DFT results

We ran WC on rhombohedral Lu2SiS (space group R-3m) and found that its density of states within about 0.2 eV of the Fermi level is 0.286 states/eV per atom and its mean Fermi velocity is 4.655 10⁵ m/s. When hexagonal AgRu2 (space group P6_3/mmc) is calculated with optB88-vdW, the density of states within about 0.2 eV of the Fermi level is 1.155 states/eV per atom. When orthorhombic Rh5Mg (space group Cmmm) is calculated with r2SCAN, the density of states within about 0.2 eV of the Fermi level is 1.172 states/eV per atom. When orthorhombic FeNi4 (space group Immm) is calculated with HSE06, the density of states within about 0.2 eV of the Fermi level is 0.367 states/eV per atom, the spin polarisation near the Fermi level is -38.96 % and the largest spin moment on one atom is 3.369 μB. When BaRh2GeAs (space group I4mm) (+3% biaxial strain in the (001) plane) is calculated with r2SCAN+SOC, the density of states within about 0.2 eV of the Fermi level is 0.580 states/eV per atom, the energy relative to the unstrained cell is 17.37 meV/atom and the mean in-plane stress, positive in tension is 3.761 GPa. We ran HSE12s on tetragonal Ni4CuAl3 (space group P4/mmm) and found that its density of states within about 0.2 eV of the Fermi level is 0.299 states/eV per atom. We ran PBEsol on AlBNP (space group Pmm2) (+1.2% uniaxial strain along [001]) and found that its density of states within about 0.2 eV of the Fermi level is 0.178 states/eV per atom, its mean Fermi velocity is 8.161 10⁵ m/s, its Drude plasma energy (mean over directions) is 5.614 eV and its resistivity times mean free path, ρλ (mean over directions) is 14.33 10⁻¹⁶ Ω m². We ran LDA on HfMoSe4 (space group C2/m) and found that its density of states within about 0.2 eV of the Fermi level is 0.774 states/eV per atom and its largest spin moment on one atom is 0.000 μB.